Simulation summary

With r²SCAN+rVV10//rev-vdW-DF2, we obtain for the reaction CH3C(CH2)OH* → CH3C(CH)OH* + H* on Ir(100) (remark: the same calculation in rev-vdW-DF2 missed its lab check) an activation barrier relative to the adsorbed reactant of 0.27 eV and a saddle-point energy with respect to the gaseous reactant of -1.88 eV.
With optB88-vdW//rev-vdW-DF2, we obtain for the reaction HI* → H* + I* on Rh(111) precovered with 2.5 Me-amd per nm² (1.57 nm² cell, Me-amd: N,N'-dimethylacetamidinate) (remark: the same calculation in rev-vdW-DF2 missed its lab check on clean surfaces' barriers; the saddle is mainly another motion than the bond's breaking) an activation barrier relative to the adsorbed reactant of 0.04 eV and a reverse activation barrier from the separately adsorbed products of 2.03 eV.
With rev-vdW-DF2, we obtain for the reaction CH3OH* → CH3* + OH* on Ru(0001) precovered with 1.9 chd per nm² (1.59 nm² cell, chd: 1,3-cyclohexadiene) (remark: this method missed its lab check on clean surfaces' barriers; a structure isn't fully relaxed) an activation barrier relative to the adsorbed reactant of 1.54 eV, a reverse activation barrier from the separately adsorbed products of 2.43 eV and a saddle-point energy with respect to the gaseous reactant of 0.87 eV.
With RPBE//rev-vdW-DF2, we obtain for (CH3)2NNH2(ads) → N(CH3)2(ads) + NH2(ads) on I-covered Mo(110), initial I coverage 5.3 atoms nm⁻² (slab area 1.12 × 10⁻¹⁴ cm² per cell) (remark: the barrier may be too high, as the path starts above the reactants' lowest state; the layer rearranges into a higher form than its reference, and a lower one may exist; the reactant is unbound in this method, so this means little) an activation barrier relative to the adsorbed reactant of 1.23 eV.